- a-HfO2 slab with 6.7 surface OH per nm², reaction O-H* + SiPh(OMe)3 → O-SiPh(OMe)2* + MeOH (SiPh(OMe)3 = trimethoxy(phenyl)silane), 1.19 nm² supercell, gas pressure 10 Pa: transition-state theory on r²SCAN+rVV10 (remark: not checked against measurements; one patch of a glass that a learned potential made) E_A (Arrhenius) for volatile product desorption at 250 °C 0.56 eV, log10(A_des / s⁻¹) for the gaseous product at 250 °C 16.5, log10 k in s⁻¹ for the product desorption step at 250 °C 11.1
- a-SiO2 slab with 4.1 surface OH per nm², reaction O-H* + SiMe2(C2H4CF3)(NMe2) → O-SiMe2(C2H4CF3)* + HNMe2 (SiMe2(C2H4CF3)(NMe2) = (dimethylamino)dimethyl(3,3,3-trifluoropropyl)silane), 1.45 nm² supercell, gas pressure 10 Pa: transition-state theory on optB88-vdW//r²SCAN+rVV10 (remark: not checked against measurements; one patch of a glass that a learned potential made; the slab has a lower form) E_A (Arrhenius) for volatile product desorption at 250 °C 0.47 eV, log10 k in s⁻¹ for the product desorption step at 250 °C 11.3
- amorphous Si3N4 with 4.3 NH2 and 4.3 NH per nm², reaction Ru(chd)(CO)3 → Ru(chd)(CO)2* + CO (Ru(chd)(CO)3 = tricarbonyl(1,3-cyclohexadiene)ruthenium), 1.16 nm² cell, gas at 10 Pa: transition-state theory on r²SCAN+rVV10 (remark: not checked against measurements; its edge-sharing tetrahedra may be unusually reactive; one patch of a glass that a learned potential made; the slab has a lower form) E_A (Arrhenius) for volatile product desorption at 250 °C 0.11 eV, log10(A_des / s⁻¹) for the gaseous product at 250 °C 14.0, log10 k in s⁻¹ for the product desorption step at 250 °C 13.0
- a-Al2O3 slab with 7.2 surface OH per nm², reaction [C2H3O2]* + Ru(tmm)(CO)3 → [C2H3O2]Ru(tmm)(CO)2* + CO (Ru(tmm)(CO)3 = tricarbonyl(trimethylenemethane)ruthenium) at a full inhibitor layer of acetic acid (bound by AcOH + OH* → C2H3O2* + H2O; 5.4 per nm²), less one molecule per cell,, 1.11 nm² supercell, gas pressure 10 Pa: transition-state theory on optB88-vdW//r²SCAN+rVV10 (remark: not checked against measurements; one patch of a glass that a learned potential made; the reference layer relaxed to a lower form; the slab has a lower form; with estimated vibrations) E_A (Arrhenius) for volatile product desorption at 250 °C 0.32 eV, log10 k in s⁻¹ for the product desorption step at 250 °C 12.0